Calculations on CaTaN2 (R-3m) (compare: mixture) with PBEsol yield a band gap in PBEsol of 0.00 eV.